First-principles data

[DFT-r2SCAN] Zr2CSe MAX phase (P63/mmc) (remark: metallic, and in good metals electrons carry most of the heat): ratio of bulk modulus to shear modulus = 1.44, longitudinal sound velocity = 6.67 km s⁻¹, vt = 4.00 km s⁻¹, average sound speed v_avg = 4.43 km s⁻¹, Debye characteristic temperature = 518 K, glass limit of κ_lat = 1.3 W m⁻¹ K⁻¹
[DFT-r2SCAN] La2BiInO7 (Imma): ratio of bulk modulus to shear modulus = 2.11, longitudinal sound velocity = 5.82 km s⁻¹, vt = 3.14 km s⁻¹, average sound speed v_avg = 3.50 km s⁻¹, Debye characteristic temperature = 425 K, glass limit of κ_lat = 1.1 W m⁻¹ K⁻¹
[DFT-r2SCAN] Mg2NaIO6 (Pnnm): ratio of bulk modulus to shear modulus = 1.61, longitudinal sound velocity = 7.08 km s⁻¹, vt = 4.13 km s⁻¹, average sound speed v_avg = 4.58 km s⁻¹, Debye characteristic temperature = 604 K, glass limit of κ_lat = 1.7 W m⁻¹ K⁻¹
[DFT-r2SCAN] Au4La3Ba (Pm) (remark: metallic, and in good metals electrons carry most of the heat): ratio of bulk modulus to shear modulus = 3.68, longitudinal sound velocity = 2.90 km s⁻¹, vt = 1.30 km s⁻¹, average sound speed v_avg = 1.46 km s⁻¹, Debye characteristic temperature = 142 K, glass limit of κ_lat = 0.33 W m⁻¹ K⁻¹
[DFT-r2SCAN] La4Ge3 (I-43d): ratio of bulk modulus to shear modulus = 1.71, longitudinal sound velocity = 3.86 km s⁻¹, vt = 2.21 km s⁻¹, average sound speed v_avg = 2.46 km s⁻¹, Debye characteristic temperature = 237 K, glass limit of κ_lat = 0.48 W m⁻¹ K⁻¹
[DFT-r2SCAN] SnGa3Ir4La2 (P-4m2) (remark: metallic, and in good metals electrons carry most of the heat): ratio of bulk modulus to shear modulus = 3.87, longitudinal sound velocity = 4.05 km s⁻¹, vt = 1.77 km s⁻¹, average sound speed v_avg = 2.00 km s⁻¹, Debye characteristic temperature = 221 K, glass limit of κ_lat = 0.58 W m⁻¹ K⁻¹
[DFT-r2SCAN] CuNb4P (P4/mcc) (remark: metallic, and in good metals electrons carry most of the heat): ratio of bulk modulus to shear modulus = 2.16, longitudinal sound velocity = 6.27 km s⁻¹, vt = 3.35 km s⁻¹, average sound speed v_avg = 3.75 km s⁻¹, Debye characteristic temperature = 444 K, glass limit of κ_lat = 1.1 W m⁻¹ K⁻¹
[DFT-r2SCAN] PtPd3Ba4 (Pmm2) (remark: metallic, and in good metals electrons carry most of the heat): ratio of bulk modulus to shear modulus = 2.37, longitudinal sound velocity = 2.80 km s⁻¹, vt = 1.45 km s⁻¹, average sound speed v_avg = 1.63 km s⁻¹, Debye characteristic temperature = 155 K, glass limit of κ_lat = 0.33 W m⁻¹ K⁻¹
[DFT-r2SCAN] InNi4Ca (F-43m) (remark: metallic, and in good metals electrons carry most of the heat): ratio of bulk modulus to shear modulus = 2.25, longitudinal sound velocity = 5.14 km s⁻¹, vt = 2.72 km s⁻¹, average sound speed v_avg = 3.04 km s⁻¹, Debye characteristic temperature = 374 K, glass limit of κ_lat = 1.0 W m⁻¹ K⁻¹
[DFT-r2SCAN] D03 NiFe3 (remark: metallic, and in good metals electrons carry most of the heat): ratio of bulk modulus to shear modulus = 2.02, longitudinal sound velocity = 6.18 km s⁻¹, vt = 3.38 km s⁻¹, average sound speed v_avg = 3.76 km s⁻¹, Debye characteristic temperature = 495 K, glass limit of κ_lat = 1.4 W m⁻¹ K⁻¹
[DFT-r2SCAN] Ta4C2N (R-3m) (remark: metallic, and in good metals electrons carry most of the heat): ratio of bulk modulus to shear modulus = 1.76, longitudinal sound velocity = 5.92 km s⁻¹, vt = 3.37 km s⁻¹, average sound speed v_avg = 3.74 km s⁻¹, Debye characteristic temperature = 484 K, glass limit of κ_lat = 1.3 W m⁻¹ K⁻¹
[DFT-r2SCAN] CdZnO2 (P3m1): ratio of bulk modulus to shear modulus = 4.79, longitudinal sound velocity = 4.95 km s⁻¹, vt = 2.00 km s⁻¹, average sound speed v_avg = 2.27 km s⁻¹, Debye characteristic temperature = 281 K, glass limit of κ_lat = 0.86 W m⁻¹ K⁻¹
[DFT-r2SCAN] AgRuLa4 (F-43m) (remark: metallic, and in good metals electrons carry most of the heat): ratio of bulk modulus to shear modulus = 5.34, longitudinal sound velocity = 2.90 km s⁻¹, vt = 1.12 km s⁻¹, average sound speed v_avg = 1.27 km s⁻¹, Debye characteristic temperature = 123 K, glass limit of κ_lat = 0.30 W m⁻¹ K⁻¹
[r²SCAN+rVV10] ZrP2Se6 (P42/m): ratio of bulk modulus to shear modulus = 1.71, longitudinal sound velocity = 3.23 km s⁻¹, vt = 1.85 km s⁻¹, average sound speed v_avg = 2.05 km s⁻¹, Debye characteristic temperature = 204 K, glass limit of κ_lat = 0.43 W m⁻¹ K⁻¹
[DFT-r2SCAN] PdIrRh (P-3m1) (remark: metallic, and in good metals electrons carry most of the heat): ratio of bulk modulus to shear modulus = 2.20, longitudinal sound velocity = 5.26 km s⁻¹, vt = 2.80 km s⁻¹, average sound speed v_avg = 3.13 km s⁻¹, Debye characteristic temperature = 384 K, glass limit of κ_lat = 1.0 W m⁻¹ K⁻¹
[DFT-r2SCAN] LT-Mo2ZrO8: ratio of bulk modulus to shear modulus = 2.23, longitudinal sound velocity = 5.22 km s⁻¹, vt = 2.77 km s⁻¹, average sound speed v_avg = 3.09 km s⁻¹, Debye characteristic temperature = 350 K, glass limit of κ_lat = 0.87 W m⁻¹ K⁻¹